An O atom (bonded to 3 In and 1 Ga; 3.57 Å from the defect) at interstitial H (charge +1; as a hydroxyl; nearest metals In at 2.6 Å, In at 2.6 Å, Ga at 2.6 Å, Ga at 2.7 Å and In at 3.0 Å) in amorphous InGaZnO_x (In/Ga/Zn molar ratio 3/2/1) was studied in r2SCAN (remark: not checked against measurements; a learned potential made the glass; without the cell's charged background, about 0.2 eV higher per unit of positive charge; with the core hole its sign may differ), where its initial-state ΔBE(O 1s) vs. the O mean in the defect-free film equals 0.83 eV and its ΔEB(O 1s, initial state) with respect to the same site in the defect-free cell equals 0.20 eV.
An O atom (bonded to 3 In and 1 Ga; 2.96 Å from the defect) at an O vacancy (charge 0; the missing O was bonded to 2 In and 1 Ga; nearest metals In at 1.5 Å, In at 2.0 Å, Ga at 2.1 Å, Ga at 3.2 Å and Zn at 3.4 Å) in amorphous InGaZnO_x (In/Ga/Zn molar ratio 2/1/2) was studied in r2SCAN (remark: not checked against measurements; a learned potential made the glass; with the core hole its sign may differ), where its initial-state ΔBE(O 1s) vs. the O mean in the defect-free film equals -0.09 eV and its ΔEB(O 1s, initial state) with respect to the same site in the defect-free cell equals -0.14 eV.